compound  space group  measured  functional  result
Ni2NaO4  No. 74  -  r²SCAN+U  calculated density 4.68 g cm⁻³; formation energy with respect to competing phases 88 meV/atom
V2CaO4  No. 13  V2CaO4 (calcium ferrite type, Pnma): optical gap 0.07 eV (polycrystal, onset of interband conductivity, optical conductivity)  r²SCAN+U  calculated minimum direct band gap 1.39 eV
Zr2N2Te  P-3m1  -  DFT-HSE06  volume per atom 16.5 Å³ per atom
SnPbZn12Nd4Ge4  No. 25  -  r²SCAN, at 300 K with vibrations  r2SCAN volume at 300 K including vibrational effects 19.95 Å³ per atom
rock-salt zirconium(III) nitride  -  resistivity 13.6 μΩ cm (cubic (A1))  DFT-r2SCAN  intrinsic resistivity at 300 K 14.4 micro-ohm cm
NbO2  Pnma  -  DFT-r2SCAN  magnetic moment per atom 0.33 Bohr magnetons per atom
ThCu5Sn  Pnma  -  r²SCAN+rVV10  volume per atom 15.6 Å³ per atom
K2Na2Ta3WO12  R3m  -  phonons alone in r²SCAN, at 300 K  electron λ_mfp (300 K, r2SCAN) 7.6 nm
rhombohedral germanium(II) telluride  -  density 6.19 g/cm³ (298 K), cohesive energy 589 kJ/mol (heats of formation)  DFT-r2SCAN  calculated density 5.94 g cm⁻³; formation energy with respect to competing phases 36 meV/atom; cohesive energy 3.10 eV per atom
ZnGaSbTe  R3m  -  G₀W₀@r²SCAN, with spin-orbit coupling where it matters, at 300 K  m*_DOS (holes, G0W0) 0.30 m_e
TiTeSe  No. 156  -  r²SCAN+rVV10  Drude plasma frequency for E ∥ a 2.62 eV; ħω_p,b 2.62 eV; ωp (E ∥ c) 0.70 eV; maximum plasma frequency over all directions 2.62 eV
Al4Ga2NiNa  No. 123  -  DFT-r2SCAN  compression modulus 77 GPa